DFT results

crystal & space group & case & theory & remark & result \\
\hline
UCuO4 & P21/c & (001) surface, 11.4 Å film & r2SCAN meta-GGA & - & E$_{vac}$ − E$_{F}$ 4.89 eV \\
AlGaTeSe$_{4}$ & I-4, no. 82 & - & PET-OMAD-S (machine-learned potential) & - & polycrystalline shear wave velocity 2.100 km s⁻¹; θ$_{D}$^el 234.3 K \\
(110)-oriented PdAl$_{4}$Si surface & I4$_{1}$/amd, no. 141 & 8.4 Å film & r2SCAN meta-GGA & - & mean nearest-neighbour (NN) spacing 2.515 Å; vertical distance between the film's topmost and bottommost nuclei 6.475 Å; min. internuclear distance 2.462 Å \\
HfTa$_{3}$C$_{3}$ & R3m, no. 160 & $\mathrm{W_{Ta}}$ center (site 3 of 3), 1 in 12 & HSE06 hybrid DFT & - & substitution energy E$_{sub}$ 0.71 eV \\
RbLiSnBr$_{6}$ & P312, no. 149 & - & DFT (PBEsol) & - & E$_{form}$ -1.25 eV atom⁻¹ \\
CuO2 & R-3m & - & r2SCAN+D4 & - & mean density of states in a window of roughly ±0.2 eV centred on E$_{F}$ 0.891 states/eV per atom; average electron speed at the Fermi level 2.262 10⁵ m/s \\
(100)-oriented Cr$_{3}$Al$_{4}$ surface & I4/mmm, no. 139 & 6.0 Å film & MVS & doubtful & calculated band gap 0.00 eV \\
(11-20)-oriented V$_{2}$SiN$_{2}$S$_{2}$ surface & P-6m2, no. 187 & 6.0 Å film & r2SCAN meta-GGA & doubtful: the gap is so narrow that the bands may be crossed or inverted & calculated band gap 0.12 eV \\